Simulation summary

r2SCAN predicts that PdGa5 [I4/mcm] has a resistivity times mean free path along worst axis of 29.0 ×10⁻¹⁶ Ω m².
r2SCAN predicts that Pd2Al3 [I4/mmm] has a resistivity times mean free path along worst axis of 16.4 ×10⁻¹⁶ Ω m².
r2SCAN predicts that CaMgAu [I4/mmm] has a resistivity times mean free path along worst axis of 37.0 ×10⁻¹⁶ Ω m².
r2SCAN gives CrNi2Pd [P4/mmm] a resistivity times mean free path along worst axis of 14.8 ×10⁻¹⁶ Ω m² and a spin polarisation of current of -24 %.
r2SCAN gives Cm4Rh3Cu [Pmm2] a resistivity times mean free path along worst axis of 27.8 ×10⁻¹⁶ Ω m².
r2SCAN gives ZrNb [Pmmn] a resistivity times mean free path along worst axis of 15.2 ×10⁻¹⁶ Ω m².
r2SCAN predicts that Sc5Ga6Al [Immm] has a resistivity times mean free path along worst axis of 39.1 ×10⁻¹⁶ Ω m².
r2SCAN gives Mg6ZnIn [P4/mmm] a resistivity times mean free path along worst axis of 10.3 ×10⁻¹⁶ Ω m².